Q: What does HSE06 ΔSCF on r2SCAN+rVV10 geometries give for an N atom (in C9H24N3Zr; bonded to 2 C and Zr; accepting an H bond from O; one of 3 alike) of the adsorbed product of the step O-H* + Zr(NEtMe)4 → O-Zr(NEtMe)3* + HNEtMe on hydroxylated (0001) surface of α-Al2O3 with a bridging OH density of 15.3 nm⁻² (adsorbate coverage of 0.73 per nm²) (remark: not checked against measurements; the product may have lower forms)?
A: The N 1s core-level shift with respect to N bound to 2 C and Zr in gaseous Zr(NEtMe)4 is -1.39 eV.

Task: estimate the r2SCAN on r2SCAN+rVV10 geometries result for a surface Ta atom (bonded to 5 N, and to Cl of the adsorbate; 0.6 Å below the adsorbate-free surface's top heavy atom; one of 3 alike) beside intact adsorbed SiHCl3 on adsorbate-free cubic-phase TaN(100) with structural distortion (adsorbate coverage of 0.65 per nm²) (remark: the thin slab distorts; the surface is metastable, as it has a lower form; partly dissociated, with a bond stretched by over 18%; at best metastable, as a reacted form is lower).
Answer: Q_Bader of Ta (ground state) 1.91 e, final-state Bader charge of Ta, including the core-hole charge 1.42 e and range of initial-state Ta 4f7/2 core-level shifts among like atoms (max − min) 0.21 eV